Computed values

rutile SnO2 (P42/mnm), +1.5% biaxial strain in the (001) plane by rigid-ion Morse (force field) -> E_strained − E_unstrained 6.648 meV atom⁻¹, half-trace of the in-plane stress tensor (compression negative) 5.805 GPa
Fe2CoPd2Ni3 (#25) by GGA-PBE -> lattice parameter a 3.659 Å, length of lattice vector b 3.709 Å, unit-cell parameter c 7.290 Å, density ρ 9.392 g/cm^3, ⟨d_NN⟩ 2.535 Å